Ag6BiSbSe6 (No. 146) was studied in PBE, where its average volume per atom equals 26 Å^3/atom. WVP2I2 (No. 187) was studied in rev-vdW-DF2, where its DOS within ~0.2 eV of E_F equals 1.172 states/eV per atom. In3AlSb2P2 (No. 38) was studied in PBE, where its computed bandgap energy equals 0.0 eV. Within PBE, Ga3P2As (No. 44) is found to have an average volume per atom of 22 Å^3/atom. Within HSE06@PBE, LiAuI4 (No. 14) is found to have a computed minimum direct band gap of 1.164 eV. TiMoN2 (No. 187) was studied in r²SCAN, where its ρ equals 7.348 g/cm³, its ⟨d_NN⟩ equals 2.138 Å, its a-axis length equals 2.877 Å, its c-axis lattice parameter equals 5.416 Å and its ⟨d_NN⟩ (Ti site, 6-fold coordination) equals 2.153 Å. Within PET-OMat-S (machine-learned potential), YCo3B2 (No. 191) (+2% isotropic strain within the (0001) plane) is found to have a strain energy per atom of 5.453 meV/atom and an average in-plane stress (σ_xx + σ_yy)/2 (tensile > 0) of 3.727 GPa. SrS (Fm-3m) (on the lattice of SrSe) was studied in HSE03, where its computed minimum direct band gap equals 3.882 eV. In experiments on unstrained SrS (NaCl type, Fm-3m), the smallest direct gap is 4.83 eV (single crystal, 2 K, direct gap at X point). Within SCAN, antiperovskite Sc3TlC is found to have a formation energy per atom of -0.9 eV/atom. Within r²SCAN, BaTiTe3 (No. 194) (+2% isotropic strain within the (0001) plane) is found to have an average volume per atom of 34 Å^3/atom. HfSn (No. 166) was studied in PBEsol, where its DOS within ~0.2 eV of E_F equals 0.729 states/eV per atom and its energy difference ΔE with respect to the P213 phase equals 118.6 meV/atom. InGa3Se4 (P3m1) (-0.75% uniaxial strain along [11-20]) was studied in PBE+D3(BJ), where its strain energy per atom equals 0.370 meV/atom and its uniaxial stress (tension positive) equals -0.577 GPa.